Calculated properties

## interstitial B at the Σ5 (210)[001] symmetric tilt grain boundary in fcc Cu, boundary area 0.14 nm² per boron atom, laterally clamped tension normal to the boundary at 0 K, bicrystal with 30 sites, least width 3.6 Å, boundary spacing 12 Å, clean bicrystal length as gauge length, tension counted positive
PBEsol results
σ_n at ε = 18%: 20.3 GPa
σ_n at ε = 21%: 21.4 GPa
σ_n at ε = 24%: 22.1 GPa
σ_n at ε = 27%: 22.6 GPa
σ_n at ε = 28.5%: 22.7 GPa